DFT results

We ran r²SCAN on Hf8Ni4As3P in Cm and found that its formation energy is -0.90 eV/atom.